Calculated properties

methylated a-SiO2 (SiOCH model) with 2.8 Si-CH3 and 1.4 OH per nm², reaction O-H* + Ru(acac)3 → O-Ru(acac)2* + Hacac (Ru(acac)3 = tris(acetylacetonato)ruthenium) at a full inhibitor layer of bis(dimethylamino)dimethylsilane (bound by SiMe2(NMe2)2 + H* → SiC4H12N* + C2H7N; 0.7 per nm²), 1.45 nm² cell | rev-vdW-DF2//r2SCAN+rVV10 (remark: not checked against measurements; crowded by its periodic images; one patch of a glass that a learned potential made; the slab may have a lower form) | activation energy E_a referenced to the adsorbed state 2.52 eV
a-InGaZnO4 at a low density of 5.53 g/cm³, In atom (neighbours O at 2.04, 2.06, 2.15, 2.20, 2.53 and 2.59 Å; nearest metal Zn at 2.98 Å), defect-free, quenched sample 4 | r2SCAN ΔSCF (remark: not checked against measurements; a learned potential made the glass) | In 3d core-level shift (CLS) from the mean In binding energy in the pristine film 0.11 eV